DFT results

Calculations on AlH3(N(CH3)3) adsorbed on Mo(110) precovered with 2.3 (Cp) per nm² (1.75 nm² cell) with rev-vdW-DF2 (remark: it may split as it lands) yield a net Bader charge on the adsorbate of -0.03 e, a work function change on adsorption of -0.70 eV and a highest harmonic wavenumber of the adsorbate of 3046 cm-1. Calculations on S on Sb's site at the Ga core of the 90° Shockley partial in gallium antimonide [F4̄3m, no. 216] (Burgers vector 1/6⟨112⟩, line along ⟨110⟩, glide plane (111), core structure: glide set, with the double-period reconstruction, one defect per 17.3 Å of line) with DFT-r2SCAN (remark: this method missed its lab check in Si; includes the potential of a charged line, which depends on the cell) yield a binding energy to the dislocation (positive if they attract, Fermi level 0.07 eV above the valence band) of 0.66 eV and a binding energy to the dislocation (positive if they attract, Fermi level 0.37 eV above the valence band) of 0.66 eV. With DD-r2SCAN, we obtain for Mo at the Sn position in tetragonal rutile tin dioxide (net spin 1 μB at charge +1 and 2 μB at charge 0) (remark: such values missed their lab check) a relaxation energy (charge +1, from the geometry of charge 0) of 0.91 eV, a Huang Rhys factor (charge +1, from the geometry of charge 0) of 13, an effective phonon energy (charge +1, along the +1/0 configuration coordinate) of 65 meV, a relaxation energy (charge 0, from the geometry of charge +1) of 0.88 eV, a Huang Rhys factor (charge 0, from the geometry of charge +1) of 13 and an effective phonon energy (charge 0, along the +1/0 configuration coordinate) of 63 meV. With rev-vdW-DF2 on r2SCAN+rVV10 geometries, we obtain for one Si atom on a free-standing graphene sheet with a 21.8° pentagon–heptagon tilt boundary (remark: r2SCAN+rVV10 missed the one such barrier measured; bonds of the sheet break open; a lower site may be missing; the atom probably desorbs more easily than it passes; partly strain, at r2SCAN+rVV10's lattice constant) a barrier to pass through the sheet from where it lands of 3.85 eV.